Sc₂MgC (R-3m, #166), dilute solid solution of oxygen
functional: r2SCAN meta-GGA
heat of solution of O on C's site: -6.56 eV
heat of solution of O on C's site at saturation: 0.22 eV
change of volume by one atom of O on C's site: -8.5 Å³